An O atom (bonded to 3 In and 1 Zn; 3.36 Å from the defect) at interstitial H (charge +1; as a hydroxyl; nearest metals Zn at 2.5 Å, In at 2.6 Å, In at 2.6 Å, In at 3.3 Å and Zn at 3.4 Å) in amorphous multicomponent oxide with In, Ga and Zn cations in a mole ratio of 4:1:1 was studied in r2SCAN meta-GGA (remark: such values missed their lab check; a learned potential made the glass), where its ¹⁷O NMR quadrupolar coupling parameter C_Q equals -2.75 MHz and its quadrupolar asymmetry equals 0.34.